crystal  space group  system  method  remark  result
Mg2TeO5  C2/c  (100) surface  r2SCAN meta-GGA  -  E_vac − E_VBM 6.96 eV
Cu4 Ga4 Ti3  Immm  -  r2SCAN meta-GGA  -  elongation of the equilibrium crystal shape 1.09; flatness of the equilibrium crystal shape 1.133; proportion of the equilibrium particle surface occupied by the dominant facet type 37 %; average surface energy of the equilibrium crystal shape 1.63 J m⁻²; 5 nm particle formation energy -0.144 eV per atom; Wulff crystal sphericity 0.94
(100) Al1 Co3 Fe2 surface  Cmmm  -  r2SCAN meta-GGA  -  vacuum work function 4.89 eV
Ti3Mo3B4  Amm2  (102) surface  r2SCAN meta-GGA  -  surface formation energy 3.22 J m⁻²
(110) Cr1 Ni1 Rh2 surface  P4/mmm  -  r2SCAN meta-GGA  -  surface formation energy 2.40 J m⁻²
As6 Bi1 K3 Se12  P-3  -  r²SCAN+rVV10  -  theoretical band gap 1.70 eV
Ag5 Zn8  I-43m  -  r2SCAN meta-GGA  -  modulus of elasticity in shear 55 GPa; modulus of elasticity in tension 141 GPa
Cu7 Lu24 O48 V1  P1  -  r²SCAN+U  -  heat of formation -3.16 eV per atom
(331) Li1 Pt2 surface  Fd-3m  -  r2SCAN meta-GGA  -  surface formation energy 1.47 J m⁻²
Ba3 O9 Ru2  R-3m  -  r²SCAN+U  -  net magnetic moment μ 0.00 Bohr magnetons per atom
Pt1 Sb15 Si16 Te48  P1  -  r²SCAN+rVV10  -  crystallographic density Dx 5.56 g/cc; signed distance to the hull of all other phases (positive above) 17 meV/atom; atomisation energy per atom 3.20 eV per atom; DOS at EF 0.00 per eV per atom
(110) Bi1 O1 S1 surface  Cmce  -  HSE06, as a correction to r²SCAN+rVV10  about 0.4 eV less on a face of like energy  ionisation potential at the HSE06 level 4.36 eV; E_vac − E_CBM (HSE06, most stable face) 3.29 eV
Mg11 Mn2 O13  Immm  -  HSE06 hybrid DFT  -  theoretical band gap 4.12 eV
CdHfO3  Pnma  -  a fit to the RPA's screening (on r²SCAN's bands)  -  reciprocal screening length 1.45 Å⁻¹
yttrium pyrogermanate (Y2Ge2O7)  P21/m  -  r2SCAN meta-GGA  -  heat of formation -2.81 eV per atom
Gd1 Ir1 Mg2  Cmcm  -  r2SCAN meta-GGA  -  B0 73 GPa